Computed values

Calculations on an O atom (bonded to 3 In and 1 Zn at 2.00 to 2.24 Å) in amorphous oxide with a metal composition of In:Ga:Zn = 3:1:2 (pristine structure from quench run 1) with r2SCAN with semicore states (remark: such values missed their lab check; a learned potential made the glass) yield a quadrupole coupling C_Q of ¹⁷O of 1.69 MHz. Calculations on an overlayer of H atoms on the mixed Si/Ti termination of C54-type TiSi2(131) (axes chosen so that a < b < c) (slab area 1.11 × 10⁻¹⁴ cm² per cell) with RPBE//rev-vdW-DF2 (remark: not checked against measurements) yield a mean formation energy per adsorbate (0.9 per nm², against H2(g)) of -0.10 eV, a mean formation energy per adsorbate (2.7 per nm², against H2(g)) of -0.07 eV, a mean formation energy per adsorbate (5.4 per nm², against H2(g)) of -0.05 eV, a mean formation energy per adsorbate (8.1 per nm², against H2(g)) of -0.05 eV, a mean formation energy per adsorbate (10.9 per nm², against H2(g)) of -0.06 eV and a mean formation energy per adsorbate (13.6 per nm², against H2(g)) of -0.04 eV. With RPBE-D3//r2SCAN+rVV10, we obtain for TiCl4 adsorbed on diamond(100)-(2×1), with one H on each dimer atom (coverage 0.99 per nm², intact) (remark: not checked against measurements; the gap nearly closes, so it's sensitive to the cell and method) an adsorption energy (negative if bound) of -0.38 eV. Calculations on an O atom (bonded to 2 In and 1 Ga; 3.01 Å from the defect) at an O vacancy (charge 0; the missing O was bonded to 2 In and 2 Zn; nearest metals Zn at 1.6 Å, Zn at 1.9 Å, In at 2.1 Å, In at 2.5 Å and Ga at 3.4 Å) in amorphous oxide with a metal composition of In:Ga:Zn = 2:1:1 with HSE06 on r2SCAN geometries (remark: such values missed their lab check; a learned potential made the glass) yield a quadrupole coupling C_Q of ¹⁷O of 4.90 MHz. Calculations on a Cl atom (in ClMoO2; bonded to Mo) of the adsorbed product of the step MoO2Cl2 → MoO2Cl* + Cl* on p(2×2) asymmetric-dimer reconstruction of clean Ge(100) (θ = 0.78 nm⁻²) with PBEsol ΔSCF on r2SCAN+rVV10 geometries (remark: not checked against measurements; the product may have lower forms; less sure, as electrons probably drifted into a level that the hole pulls down) yield a core-level Cl 2p3/2 binding-energy shift (relative to Cl bonded to Mo in gaseous MoO2Cl2) of -3.11 eV. With r2SCAN, we obtain for Zn and Si co-doped wurtzite GaN (25% and 25% of cation sites, respectively) (stress-free, Ga24Zn12Si12N48 SQS supercell, one configuration) (remark: not checked against measurements) a static permittivity perpendicular to c (at fixed strain) of 10.15 and a static permittivity along c (at fixed strain) of 10.86. Calculations on the transformation of surface-bound MoO2(NH3) into surface-bound MoO(NH2)(OH) on the Mo/N-terminated (001) facet of β-phase Mo2N with rev-vdW-DF2 (remark: this method missed its lab check) yield an activation barrier from the adsorbed reactant of 1.16 eV. With r2SCAN, we obtain for a Ga atom (neighbours O at 1.87, 1.90, 1.94 and 2.08 Å; H at 1.69 Å; nearest metal Ga at 2.85 Å; 1.69 Å from the defect) at interstitial H (charge -1; as H on metal; nearest metals Ga at 1.7 Å, Ga at 1.8 Å, Ga at 3.2 Å, Ga at 3.3 Å and Ga at 3.6 Å) in amorphous Ga-Zn oxide (Ga:Zn = 2:1) (remark: not checked against measurements; a learned potential made the glass; usually not the lowest form at this charge; includes a lasting rearrangement of the glass; without the cell's charged background, about 0.2 eV higher per unit of positive charge; with the core hole its sign may differ) an initial-state Ga 1s binding-energy shift (relative to its element's mean in the defect-free film) of -0.03 eV and an initial-state Ga 1s binding-energy shift (relative to the same atom without the defect) of -0.01 eV. Calculations on Hf6NiSb2 (P-62m) (r2SCAN-optimized geometry) with PBEsol + Boltzmann transport with a constant relaxation time (remark: the same calculation in r2SCAN missed its lab check on Hall coefficients for a constant mean free path; so anisotropic that a polycrystal's value can lie far from the mean) yield an ordinary weak-field Hall coefficient at 295 K (negative if electron-like) (field along a) of -1.60 ×10⁻¹⁰ m³/C, an ordinary weak-field Hall coefficient at 295 K (negative if electron-like) (field along c) of 44.4 ×10⁻¹⁰ m³/C and an ordinary weak-field Hall coefficient at 295 K (negative if electron-like) (averaged over directions) of 13.7 ×10⁻¹⁰ m³/C. With rev-vdW-DF2, we obtain for CH3NH2(ads) on Al-terminated CuAl2(001), θ phase a zero-point energy change on adsorption of 0.08 eV, a net Bader charge on the adsorbate of -0.10 e, a work function change on adsorption (one adsorbate per 1.46 nm²) of -0.61 eV and a highest harmonic wavenumber of the adsorbate of 3350 cm-1. Calculations on the Σ11 (113)[1-10] symmetric tilt grain boundary in diamond-cubic Si with r2SCAN yield a radius of the largest interstitial hole, to the nearest nucleus of 3.09 Å. Calculations on a full inhibitor layer of (3-aminopropyl)triethoxysilane (bound by APTES + H* → SiC7H18NO2* + C2H6O) on amorphous SiO2 with 4.1 OH per nm² (1.45 nm² cell, 1.4 molecules per nm²) with ωB97M-V//r2SCAN+rVV10 (remark: r2SCAN+rVV10 missed its lab check on layers' densities and losses; one patch of a glass that a learned potential made; the slab has a lower form) yield a mean reaction energy per molecule of -1.38 eV and a reaction energy of putting back the most weakly held molecule of -1.43 eV. With r2SCAN, we obtain for layered hexagonal AlN co-doped with 8.33 cat% Zn and 4.17 cat% V, held flat (stress-free, Al42Zn4V2N48 SQS supercell, one configuration) (remark: not checked against measurements) a lattice constant a of 3.302 Å and a lattice constant c of 4.199 Å. With PBE0-D3(BJ)//ωB97X-D3(BJ), we obtain for the gas-phase dissociative electron attachment e⁻ + Ir(MeCp)(chd) → Ir(chd) + MeCp⁻ (chd: 1,3-cyclohexadiene) (remark: not checked against measurements) a thermochemical threshold energy at 0 K of 3.89 eV. With PBEsol ΔSCF on r2SCAN geometries, we obtain for interstitial Ga in beta-Ga2O3 (C2/m) (charge +1, atom: O with 4 Ga at 1.93 to 2.12 Å, 2.0 Å from the defect) (remark: such values missed their lab check) a core-level O 1s binding-energy shift (relative to the same site in the perfect crystal) of 0.86 eV and a core-level O 1s binding-energy shift (relative to the mean over O's sites in the perfect crystal) of 0.64 eV. With RPBE on rescaled rev-vdW-DF2 geometries, we obtain for a substitutional Ti atom in the top layer of Rh(110) (remark: the same calculation in rev-vdW-DF2 missed its lab check on pure metals) a substitution energy (Ti taken from solid Ti, Rh returned to solid Rh) of -2.26 eV and a segregation energy (from the like site 5.2 Å deep, negative if this site is favored) of 0.17 eV.